Calculated properties

Formula, Symmetry, Case, expt., Theory, Result
B20 CoSi, -, -, "a = 4.447 Å (FeSi type (B20), X-ray diffraction), density 6.6 g/cm³ (cubic)", PBEsol, a-axis lattice constant 4.383 Å; density 6.865 g/cm³; nearest-neighbor distance averaged over all atoms 2.296 Å
Pd3Pt, Pm-3m, in the Fe3Pt lattice, -, EAM (force field), compression modulus 532 GPa